{"compound": "polar orthorhombic Hf0.5Zr0.5O2(111) thin film (space group Pca2_1) with platinum (111) top and bottom electrodes shorted together", "system": "6 cation planes thick, ordered alloy, fcc Pt strained to fit the film, abrupt single-domain model, polarization counted from cubic fluorite, with 1/2 O added for each outermost cation at its top interface, polarized away from the top interface, at the interface that the polarization points away from", "method": "r2SCAN+rVV10", "remark": "not checked against measurements; an electrode reconstructed", "N_contacts/A for Zr(film)–Pt(electrode) [per nm²]": 2.2, "minimum distance between Zr in the film and Pt in the electrode [Å]": 3.63, "average length of interfacial contacts between Zr atoms of the film and Pt atoms of the electrode [Å]": 3.63}
{"compound": "monoclinic HfO2", "space_group": "No. 14", "system": "(Y_{Hf}–H_{i}) defect complex, net spin 1 μB at charge -1 and 0 μB at charge -2, in a metastable form at charge -1", "method": "r2SCAN", "remark": "one charge is never the lowest (negative U); the pair isn't bound at some charges; the host also self-traps holes; such barriers missed their lab check, and real ones can be far lower", "Marcus barrier height for hole trapping at the defect with charge -2 [eV]": 0.02}